Calculated properties

With HSE06, we obtain for ordered Al0.75In0.25O in #38 an energy of formation of -2.2 eV per atom.
With r²SCAN+D3(BJ)-ATM, we obtain for InCuAg3 in #62 (remark: doubtful: it includes the strain energy of another functional's geometry) an energy of formation of 0.0 eV per atom.
Calculations on Sn3Ag4Ca2Ge in #38 with PBEsol yield an energy of formation of -0.3 eV per atom.
With PET-OMat-S (machine-learned potential), we obtain for Ir2DySi2 in #139 an energy of formation of -1.1 eV per atom.
With r2SCAN, we obtain for Fe2Ir in C2/m an energy of formation of -0.1 eV per atom.
Calculations on Ni5Pd2Co in #160 with PBEsol yield an energy of formation of 0.1 eV per atom.
Calculations on Ni5CuAu3 in Imm2 with PBEsol yield an energy of formation of 0.1 eV per atom.
In experiments on Bi2Se2Te (R-3m), the formation enthalpy is -128 kJ/mol. With HSE06, we obtain for Bi2Se2Te in #71 an energy of formation of -0.3 eV per atom.